perovskite-phase BaTiO$_{3}$ with 1 indium and 1 tantalum co-substituted for titanium in every 8 formula units, lowest-energy configuration found, zero stress, space group Cm, pseudocubic axes with a ≤ b ≤ c by PBEsol on r2SCAN+rVV10 geometries (remark: not checked against measurements) → mean Born effective charge Z*$_{aa}$ of Ba 2.78 e, bb component of the Born effective charge tensor averaged over Ba sites 2.78 e, mean Z*$_{cc}$(Ba) 2.84 e, mean Born effective charge Z*$_{aa}$ of Ti 6.03 e, bb component of the Born effective charge tensor averaged over Ti sites 6.03 e, mean Z*$_{cc}$(Ti) 5.50 e